First-principles data

r²SCAN+rVV10 predicts that Ag1 B4 Li2 Mn1 (space group P-6m2, no. 187) has an energy of formation of -0.25 eV/atom.